Calculations on a (110) slab of thortveitite-type YDS (t$_{film}$ = 10.7 Å) with SevenNet-l3i5 (machine-learned potential) yield a surface energy of 0.94 J m⁻². With SevenNet-l3i5 (machine-learned potential), we obtain for the (110) surface of NiFe (space group P4/mmm) (6.9 Å film) a surface energy of 2.29 J m⁻². Calculations on a (10-11) slab of PtTe (space group R-3m) (t$_{film}$ = 6.8 Å) with GGA-PBEsol yield a surface energy of 0.67 J m⁻². With PET-OMat-S (machine-learned potential), we obtain for the (001) surface of Ta3Ge4Si2 (space group C2) (6.7 Å film) a surface energy of 1.77 J m⁻². Calculations on a (11-20) slab of ordered Mg$_{0.5}$Zn$_{0.5}$O (space group P-6m2) (t$_{film}$ = 3.5 Å) with rigid-ion Morse (force field) yield a surface energy of 1.12 J m⁻². Calculations on a (001) slab of FeSi-type osmium monosilicide (space group P2$_1$3) (t$_{film}$ = 7.2 Å) with PET-MAD-S 1.6 (machine-learned potential) yield a surface energy of 2.99 J m⁻². Calculations on a (010) slab of Ru$_2$Si$_3$WZr$_3$ (space group Amm2) (t$_{film}$ = 11.9 Å) with GGA-PBE yield a surface energy of 2.47 J m⁻². Calculations on a (110) slab of ordered RuGe$_{0.5}$Si$_{0.5}$ (space group P4/mmm) (t$_{film}$ = 8.3 Å) with GGA-PBEsol yield a surface energy of 1.74 J m⁻².